- rhombohedral Hg1 Mg1 Te4 Zn2 (R3m, no. 160), neutral missing zinc atom (v(Zn)) (site 2 of 2), 32-atom supercell, referenced to the pure elements: HSE06 (remark: doubtful: it includes the strain energy of another functional's geometry) energy of formation 3.12 eV
- tetragonal Ba2 La1 Pd4 Sn3 (P-4m2, no. 115), neutral missing palladium atom (v(Pd)) (site 3 of 3), 30-atom supercell, referenced to the pure elements: HSE06 (remark: doubtful: it includes the strain energy of another functional's geometry) energy of formation 1.83 eV
- hexagonal N1 Si3 Ta5 (P6_3/mcm, no. 193), neutral missing silicon atom (v(Si)), 36-atom supercell, referenced to the pure elements: HSE06 (remark: doubtful: it includes the strain energy of another functional's geometry) energy of formation 2.91 eV
- tetragonal Ag1 K1 Se1 (P4/nmm, no. 129), neutral missing potassium atom (v(K)), 24-atom supercell, referenced to the pure elements: r2SCAN energy of formation 2.47 eV
- PdAgCu4Sn2 (Pm), neutral Sn-on-Cu antisite (site 1 of 4), 32-atom cell, from the pure elements: optPBE-vdW (remark: doubtful: it includes the strain energy of another functional's geometry) energy of formation 1.20 eV
- TaMo3 (P4/mmm), neutral Mo vacancy (site 3 of 4), 32-atom cell, Mo-rich: PBEsol energy of formation 4.04 eV
- trigonal Ag5 Au3 Pd1 Sn3 (P3m1, no. 156), neutral missing palladium atom (v(Pd)), 48-atom supercell, referenced to the pure elements: r2SCAN energy of formation 1.03 eV
- cubic Nb1 Ru2 Zr1 (Fm-3m, no. 225), neutral zirconium-on-ruthenium antisite defect (Zr(Ru)), 32-atom supercell, referenced to the pure elements: PBEsol energy of formation 0.40 eV
- tetragonal Pd5 S1 Sc1 (P4/mmm, no. 123), neutral missing palladium atom (v(Pd)) (11-fold site), 28-atom supercell, referenced to the pure elements: PBEsol energy of formation 1.14 eV
- tetragonal Al4 La1 Nb2 (I4/mmm, no. 139), neutral missing niobium atom (v(Nb)), 28-atom supercell, referenced to the pure elements: TM (remark: doubtful: it includes the strain energy of another functional's geometry) energy of formation 2.74 eV
- GaAl2P2Sb (Imm2), neutral Sb-on-Ga antisite, 30-atom cell, from the pure elements: HSE06 (remark: doubtful: it includes the strain energy of another functional's geometry) energy of formation 2.35 eV
- monoclinic Al1 Ga5 Sb6 (Pm, no. 6), neutral gallium-on-antimony antisite defect (Ga(Sb)) (site 2 of 6), 24-atom supercell, referenced to the pure elements: SevenNet-0 (machine-learned potential) energy of formation 0.76 eV